Simulation summary

compound & symmetry & system & functional & remark & result \\
\hline
an O vacancy near the interface of amorphous SiO2 on amorphous InGaZnO4 (model 2) & - & 5.7 Å into the amorphous SiO2 from interface 1 & HSE06 & one site in one model; a metastable level; this method missed its lab check & +1/0 trap level above the valence band edge of amorphous InGaZnO$_{4}$ 0.37 eV \\
solution-phase reaction HF + GeH$_{3}$(GeH$_{3}$) → GeH$_{2}$F(GeH$_{3}$) + H$_{2}$ (solvent: water) & - & 1 M undissociated species in pure water, implicit solvent only & ωB97M-V/C-PCM//B3LYP-D4 & checked against only a few measurements & Gibbs free energy of reaction at 25 °C -27.6 kJ mol⁻¹ \\
La2Rh7 & R-3m & r2SCAN structure & r2SCAN + SOC + Boltzmann transport with a constant mean free path & not checked against measurements & three-axis average of the transverse orbital MR at a field-mean free path product of 100 T nm 4.3 %; three-axis average of the transverse orbital MR at a field-mean free path product of 1000 T nm 80 %; orbital magnetoresistance with field parallel to current (average of three axes, B times mean free path = 100 T nm) 2.1 %; orbital magnetoresistance with field parallel to current (average of three axes, B times mean free path = 1000 T nm) 30 % \\
ZrO$_{2}$/SiO$_{2}$/(001) Si heterostructure & - & model's 10 Si atoms bonded to two O and two Si in the Si in a stack & PBEsol on HSE06 geometries & atoms' shifts narrowly missed their lab check; one small model of the interface; the frozen core made Si's shifts 12% too large in test molecules & average Si 2p binding-energy shift in the initial-state approximation, referenced to the mean of the interior Si atoms 0.92 eV; initial-state Si 2p XPS shift (minimum, referenced to the average peak position inside the Si) 0.68 eV; maximum initial-state Si 2p core-level shift relative to the mean line inside the Si 1.20 eV \\
Ni3Si & Pm-3m & interstitial Ni & RPBE & the same calculation in r2SCAN missed its lab check on diffusion in compounds; uses lower magnetic states in which it wasn't relaxed & migration energy 0.18 eV; activation enthalpy of diffusion, ΔH$_{f}$ + ΔH$_{m}$, at stoichiometry and 300 °C 3.24 eV \\
amorphous In-Ga-Zn oxide (In:Ga:Zn = 2:3:1) & - & H atom (neighbours Ga at 1.69 Å (which has 4 O), In at 1.93 Å (5 O); nearest O at 2.55 and 2.64 Å) at an O vacancy holding one H (charge -1; as H on metal; the missing O was bonded to 1 In and 2 Ga; nearest metals Ga at 2.0 Å, In at 2.1 Å, Ga at 2.2 Å, Ga at 2.6 Å and Ga at 3.4 Å) & r²SCAN & such values missed their lab check, which had only other elements; a learned potential made the glass; it may ionize in a larger cell; metals trap two of the electrons, and in HSE06 such forms are almost never as stable as charge +1 & quadrupolar coupling C_Q(²H) 0.070 MHz; electric field gradient asymmetry parameter 0.21 \\
pristine NiSi(010) in the Pnma setting with b as the smallest lattice parameter & - & O atom (bonded to 2 H, and to Si of the surface) of intact adsorbed H2O, surface coverage 0.89 nm⁻² & r2SCAN+rVV10 & the thin slab distorts; the surface is metastable, as it has a lower form & min. O-H bond distance 0.97 Å; length of the longest oxygen–hydrogen bond 1.01 Å; oxygen–silicon bond distance to the surface 1.90 Å; vertical offset Δz from the highest non-H atom of the pre-adsorption surface 1.7 Å \\
substitutional N at the S site in a freestanding 2H-WS$_{2}$ monolayer under a tensile biaxial strain of 2% & - & - & r2SCAN+rVV10 & a lower bound, as the guest's own compounds aren't counted; not checked against measurements & E$_{form}$ of the neutral defect, W-rich, N reference: N$_{2}$ gas 0.54 eV; E$_{form}$ of the neutral defect, S-rich, N reference: N$_{2}$ gas 1.80 eV \\
gaseous GaCl3(py) & - & name: trichloro(pyridine)gallium & binary-encounter-Bethe (BEB) theory on Hartree-Fock orbitals with an ωB97M-V threshold & not checked against measurements & peak electron-impact total ionization cross section (TICS) 22.6 Å²; electron energy at the ionization cross section maximum 76 eV \\
amorphous oxide with a metal composition of In:Ga:Zn = 2:1:2 & - & Ga atom (neighbours O at 1.86, 1.89 and 1.90 Å; H at 1.60 Å; nearest metal Ga at 2.99 Å; 1.6 Å from the defect) at interstitial H (charge -1; as H on metal; nearest metals Ga at 1.6 Å, Ga at 2.1 Å, Zn at 2.9 Å, Ga at 3.2 Å and Ga at 3.2 Å) & HSE06 ΔSCF on r2SCAN geometries & not checked against measurements; a learned potential made the glass; usually not the lowest form at this charge; without the cell's charged background, about 0.2 eV higher per unit of positive charge & core-electron binding energy shift ΔCEBE of Ga 2p from the Ga mean in the defect-free film -0.05 eV \\
unsupported 12-cation-layer Hf$_{0.5}$Zr$_{0.5}$O$_{2}$ (010) slab cleaved from the monoclinic P21/c phase & - & alternating Hf and Zr planes, bare surfaces & r2SCAN+rVV10 & not checked against measurements & surface stress along the 5.11 Å cell edge (tensile positive) 0.99 N/m; diagonal component of the surface stress tensor perpendicular to the 5.11 Å lattice vector (tension taken as positive) 4.68 N/m; surface shear stress magnitude along the 5.11 Å cell vector 0.38 N/m \\
low-density a-InGaZnO$_{4}$ (ρ = 4.75 g/cm³) & - & Zn atom (bonded to 4 O; 3.17 Å from the defect) at an O vacancy (charge +2; the missing O was bonded to 1 In and 3 Zn; nearest metals In at 2.0 Å, Zn at 2.0 Å, Zn at 2.3 Å, Zn at 3.1 Å and Zn at 3.2 Å) & r²SCAN & such values missed their lab check; a learned potential made the glass & electric quadrupole interaction constant C_Q(⁶⁷Zn) 35.1 MHz; electric field gradient asymmetry parameter 0.26 \\
Sr-doped tetragonal (P42/nmc) Hf$_{0.75}$Zr$_{0.25}$O$_{2}$ with Sr on 6.25% of cation sites and compensating vacancies on 3.12% of O sites & - & zero pressure, one Hf$_{23}$Zr$_{7}$Sr$_{2}$O$_{62}$ SQS & r2SCAN+rVV10 & the tetragonal cell is distorted, and is tetragonal only on average & crystal density 9.117 g/cm3; effective polar phonon frequency ω$_{eff}$ 256 cm^-1 \\
Al & Fm$\bar{3}$m, no. 225 & (111) cleavage through a layer of substitutional Zn on Al sites, Zn coverage 3.63 atoms nm⁻² or 1 per 4 primitive 1×1 cells, no net cell charge, cleavage through a 2.30 Å interlayer gap & r²SCAN & this method missed its lab check & change in relaxed cleavage energy per zinc atom (energy of segregation from the crystal to the cleaved surface, negative means embrittlement) -0.09 eV; relative change in relaxed cleavage energy compared with the pristine crystal -2.7 % \\
interstitial hydrogen in amorphous indium zinc oxide (In:Zn = 5:1) & - & sample-averaged & r2SCAN + transition-state theory & a learned potential made the glass; the activation energy is too high, to judge by measurements & log₁₀ D$_{eff}$ (cm² s⁻¹) at 100 °C, accounting for trapping in charge state -1, with the Fermi level at the conduction-band minimum -17.2; log₁₀ D$_{eff}$ (cm² s⁻¹) at 200 °C, accounting for trapping in charge state -1, with the Fermi level at the conduction-band minimum -13.9; log₁₀ D$_{eff}$ (cm² s⁻¹) at 300 °C, accounting for trapping in charge state -1, with the Fermi level at the conduction-band minimum -11.8; log₁₀ D$_{eff}$ (cm² s⁻¹) at 400 °C, accounting for trapping in charge state -1, with the Fermi level at the conduction-band minimum -10.3 \\
S on the Cu site at the (112)[1$\bar{1}$0] symmetric tilt grain boundary in θ-CuAl$_{2}$ & - & one segregated atom for every 0.83 nm² of boundary & r²SCAN & not checked against measurements; the fracture surfaces are metastable & free-surface minus interface segregation energy per solute atom (Rice-Wang, negative = embrittling), with the most stable site on either fracture surface -2.70 eV; ΔW$_{sep}$ (solute at its lowest-energy fracture-surface site) -0.52 J/m2; surface binding energy of the solute with respect to a substitutional site in bulk CuAl$_{2}$, most stable site on either fracture surface, negative for binding -3.69 eV \\
Si0.5Ge0.5(100)-(2×1), with one Cl on each dimer atom & - & etch step (*Ge)(*Si)SiCl2 → the surface without it + SiCl2(g) (SiCl2 leaving; once the site has reacted with 1 Cl2), 1.22 nm² cell & RPBE//r2SCAN+rVV10 & r2SCAN+rVV10 missed its lab check on barriers; a lower path may exist; includes the strain of a crowded layer; no saddle was found; one random arrangement of the alloy & activation energy barrier 0.08 eV; max_(i<j) (E$_{j}$ − E$_{i}$) along the reaction path, including desorption 0.29 eV \\
aqueous H⁺ dissociation ([Ti(H$_{3}$SiO$_{4}$)(OH)$_{3}$(H$_{2}$O)$_{2}$] = [TiO(H$_{3}$SiO$_{4}$)(OH)$_{2}$]⁻ + 2 H$_{2}$O + H⁺) & - & ligand, in any protonation state: silicate & ωB97M-V/SMD//B3LYP-D4 with 12 explicit outer waters & this method missed its lab check; the method's mean absolute error on like measurements is 1.6 log units & pKa value at 25 °C 5.5; ΔG° of reaction at 25 °C 31.7 kJ mol⁻¹ \\
W adatom on free-standing h-BN monolayer with one 90°-rotated bond (Stone-Wales defect) & - & landing site for approach from below & r2SCAN+rVV10 & this method missed its lab check; the atom heals the defect & z (mid-plane of the sheet = 0) -1.52 Å \\
N1 Ta2 & P$\bar{3}$1m, no. 162 & Cu$_{i}$ migration & r²SCAN & not checked against measurements & migration energy in the (001) plane 1.88 eV; migration energy for three-dimensional diffusion 3.18 eV; solution energy at the highest saddle point, relative to bulk Cu 6.25 eV \\
α-cristobalite SiO$_{2}$(101) with 4.9 single Si-OH groups per nm² & - & reaction O-SiH(NMe2)2* + O3 → O-SiH(NMe2)(NMeCH2-OOOH)* (oxidant's insertion; following O-H* + SiH(NMe2)3 → O-SiH(NMe2)2* + HNMe2; the grafted Si is bonded to one O of the surface), 1.63 nm² simulation cell & ωB97M-V//r2SCAN+rVV10 & not checked against measurements & reaction energy from separated reactants to product -2.61 eV; energy change from the separated reactants to the product, at the best site located -2.80 eV \\
rutile TiO$_{2}$ supercell (8 formula units) containing 2 oxygen vacancies and 2 Mg substituting for Ti & - & lowest-energy config. found, stress σ = 0, s.g. P1 & r2SCAN+rVV10 & not checked against measurements; the rutile cell is probably only metastable & oxygen character of the valence-band-edge states 0.97; Ti weight at the conduction band minimum (CBM) 0.93; O weight at the conduction band minimum (CBM) 0.07 \\
gaseous ZnMe2(NCMe) & - & name: (acetonitrile)dimethylzinc & B2GP-PLYP-D3(BJ)//ωB97X-D3(BJ) & not checked against measurements; the ion is at best metastable; a dipole-bound anion wouldn't show in this basis & adiabatic electron affinity -0.19 eV \\
gaseous HfEtCl & - & name: chloro(ethyl)hafnium & B2GP-PLYP-D3(BJ)//ωB97X-D3(BJ) & not checked against measurements; the spin-orbit correction may lower a closed shell slightly too much & vertical IP 7.11 eV; adiabatic ionization energy (rearranged cation) 6.58 eV; VEA 0.64 eV; adiabatic electron affinity 0.76 eV \\